DFT results

Task: estimate the PBEsol result for orthorhombic lanthanum scandate (Pnma, no. 62) (under uniaxial strain of +4.5% in the [100] direction).
Answer: lowest ω_opt(Γ) (< 0 if imaginary) 86.35 cm⁻¹

Task: estimate the PBEsol result for GeO₄Zr (P2₁/m, no. 11) (remark: doubtful).
Answer: orientationally averaged effective hole mass (harmonic average) 2.843 m_0

Q: What does PBEsol give for LuNbO₄ (lutetium niobate) (P2₁, no. 4)?
A: The calculated direct gap Eg,dir is 2.774 eV.

Q: What does PET-OMAD-S+D3(BJ) (machine-learned potential) give for Cd₄SSe₂Te (Pmm2, no. 25)?
A: The atomic volume is 28 Å3/atom.

Task: estimate the MACE-MPA-0+D3(BJ) (machine-learned potential) result for MoSSe (P-3m1, no. 164) ((0001) biaxial strain, ε = -4.5%).
Answer: atomic volume 18 Å3/atom

Task: estimate the r2SCAN+rVV10 result for half-Heusler titanium cobalt antimonide (at 6 GPa).
Answer: calculated direct gap Eg,dir 2.016 eV

Q: What does AM05 give for ClF₂NTi₂ (Pmmm, no. 47)?
A: The average DOS within approximately ±0.2 eV of the Fermi level is 0.421 states/eV per atom.

Task: estimate the r2SCAN result for CN₄Ti₄V (Immm, no. 71) (biaxially strained by -1.5% in the (001) plane, cell otherwise fixed).
Answer: average DOS within approximately ±0.2 eV of the Fermi level 0.429 states/eV per atom, energy relative to the unstrained structure 10.23 meV/atom and average in-plane stress (tensile positive) -11.75 GPa

Q: What does PBE give for AlTaO₄ (aluminum tantalate) (Cmmm, no. 65) (remark: doubtful: it includes the strain energy of another functional's geometry)?
A: The formation energy is -2.8 eV/atom.

Task: estimate the revPBE result for GeO₈Ti₃ (Cm, no. 8) (remark: doubtful).
Answer: average electron effective mass 0.87 m_0

Task: estimate the PBEsol result for a free-standing 2D crystal of CuO₂Sn (ε = +2% along the shortest lattice translation, zero transverse strain) (remark: doubtful).
Answer: average DOS within approximately ±0.2 eV of the Fermi level 0.251 states/eV per atom and uniaxial stress (tension positive) 1.402 N/m

Task: estimate the PBEsol result for a free-standing 2D crystal of SbScTe₃.
Answer: calculated energy gap 0.4 eV

Task: estimate the PBE result for Ge₃Si₇ (R3m, no. 160).
Answer: average electron effective mass 0.28 m_0

Task: estimate the r2SCAN+rVV10 result for Al₃Co₂CuW₂ (Pmmm, no. 47) ((100) biaxial strain, ε = +0.75%).
Answer: average DOS within approximately ±0.2 eV of the Fermi level 0.774 states/eV per atom

Task: estimate the PBE result for Pt₃Zn₅ (Pmm2, no. 25) (biaxially strained by +1.5% in the (001) plane, cell otherwise fixed).
Answer: average DOS within approximately ±0.2 eV of the Fermi level 0.343 states/eV per atom, energy relative to the unstrained structure 5.754 meV/atom and average in-plane stress (tensile positive) 4.242 GPa

Q: What does PBE+D3(BJ) give for MnO₂ (manganese dioxide) (Pnnm, no. 58) (remark: not the ground state)?
A: The magnetic moment per atom is 1.0 μB/atom.

Task: estimate the PBEsol result for AlAs₄Ga₃ (I-42m, no. 121) (under uniaxial strain of +3% in the [100] direction).
Answer: atomic volume 23 Å3/atom

Task: estimate the MACE-MPA-0 (machine-learned potential) result for HfN₂Zr (P4/mmm, no. 123).
Answer: VRH shear modulus G 124.4 GPa, VRH Young's modulus 322.9 GPa, elastic stiffness c11 418.9 GPa, elastic stiffness c12 224.9 GPa, elastic stiffness c13 151.0 GPa and elastic stiffness c33 507.9 GPa

Task: estimate the PBEsol result for Ta2WMoP4 (Pmm2) (+0.5% uniaxial strain along [100]).
Answer: average DOS within approximately ±0.2 eV of the Fermi level 0.431 states/eV per atom, energy relative to the unstrained structure 0.272 meV/atom and uniaxial stress (+ tensile, − compressive) 1.192 GPa

Experimentally, GeO2 (P3221) has a band gap of 6.6 eV (hexagonal, quartz type).
Q: What does SCAN give for alpha-quartz germanium dioxide?
A: The calculated energy gap is 3.8 eV.

Q: What does PBEsol give for SnTi₃ (Pm-3m, no. 221) (under uniaxial strain of +0.75% in the [001] direction)?
A: The calculated energy gap is 0.0 eV.

Q: What does PBE+D3(BJ) give for CuO₄Sn₃ (Fmm2, no. 42)?
A: The maximum atom-resolved spin moment is 0.450 μB.

Q: What does rev-vdW-DF2 give for Br₈Ge₃Sn (P-6m2, no. 187) ((0001) biaxial strain, ε = -1.5%)?
A: The atomic volume is 32 Å3/atom.

Q: What does PBE give for RuPt4 (I4/mmm) (+0.75% biaxial strain in the (001) plane)?
A: The average in-plane stress (tensile positive) is 2.479 GPa.